{"formula": "tetragonal antiperovskite Cr3AsN", "xc": "r2SCAN", "magnetic moment [μB per atom]": 0.21}
{"formula": "cubic Y3InN (yttrium indium nitride)", "sg": "Pm-3m", "case": "(111) face, terminated by a half-occupied layer of N over Y3In", "xc": "r2SCAN", "outer atoms move out from slab middle (N) [Å]": -0.45}
{"formula": "YMgIn", "sg": "P-62m", "case": "(10-10) surface, ending in Mg over YMgIn", "xc": "r2SCAN", "work function [eV]": 3.47}
{"formula": "orthorhombic HfO2 (hafnium(IV) oxide)", "sg": "Pca2_1", "case": "nitrogen interstitial", "xc": "r2SCAN with HSE06 band edges", "remark": "further charges may be stable", "unpaired electrons (charge +3)": 0.00, "unpaired electrons (charge +2)": 1, "unpaired electrons (charge +1)": 0.00, "unpaired electrons (charge 0)": 1, "unpaired electrons (charge -1)": 0.00, "unpaired electrons (charge -3)": 0.00}
{"formula": "SbPO4", "sg": "P21/m", "case": "S on O's site, site 2e at 0.39 0.25 0.55", "xc": "r2SCAN+rVV10 with HSE06 band edges", "remark": "further charges may be stable", "transition level above valence band (+1/0) [eV]": 1.08, "transition level below conduction band (+1/0) [eV]": 4.38}
{"formula": "zinc-blende aluminium nitride", "case": "beryllium incorporated on the aluminum sublattice, at the allowed chemical potentials that minimize its formation energy", "xc": "r2SCAN with HSE06 band edges", "remark": "further charges may be stable", "formation energy with Fermi level at valence band top (charge 0) [eV]": 2.45, "formation energy with Fermi level at valence band top (charge -1) [eV]": 4.02}
{"formula": "tetragonal BeZnSi2P4", "sg": "I-4", "case": "missing zinc atom, at the allowed chemical potentials that minimize its formation energy", "xc": "r2SCAN with HSE06 band edges", "remark": "further charges may be stable", "formation energy with Fermi level in mid gap [eV]": 2.16}
{"formula": "ReO3-type aluminium trifluoride (110) surface", "case": "terminated by a half-occupied layer of F over AlF, from the bulk band edges", "xc": "r2SCAN", "ionization energy [eV]": 12.99}
{"formula": "Rh2O3(II)-type gallium sesquioxide", "case": "interstitial oxygen", "xc": "HSE06", "transition level above valence band (+2/0) [eV]": 1.21, "transition level below conduction band (+2/0) [eV]": 3.09, "transition level above valence band (0/-2) [eV]": 3.44, "transition level below conduction band (0/-2) [eV]": 0.86}
{"formula": "Ca10(PO4)6Te", "sg": "P-3", "case": "(01-11) surface, ending in O over Ca and O", "xc": "r2SCAN", "filled surface states above valence top [eV]": 0.46, "empty surface states below conduction bottom [eV]": 0.82, "tensile surface stress averaged over directions [N/m]": -0.7}
{"formula": "orthorhombic ThMoB4 (thorium molybdenum boride)", "sg": "Cmmm", "case": "(001) face, terminated by ThMo over 4 B and, on the other side, terminated by 4 B over ThMo", "xc": "r2SCAN", "mean surface energy [J/m²]": 3.14, "mean tensile surface stress averaged over directions [N/m]": 1.8}
{"formula": "tetragonal AgAlSiSe4", "sg": "I-4", "case": "phosphorus incorporated on the silicon sublattice", "xc": "r2SCAN+rVV10 with HSE06 band edges", "zero phonon line (hole capture at charge 0) [eV]": 1.56, "relaxation energy (hole capture at charge 0) [eV]": 0.44, "mean phonon energy (hole capture at charge 0) [meV]": 25, "lower bound on the Huang Rhys factor (hole capture at charge 0)": 17.5, "classical barrier to nonradiative capture (hole capture at charge 0) [eV]": 0.73, "emission peak if radiative (hole capture at charge 0) [eV]": 1.12}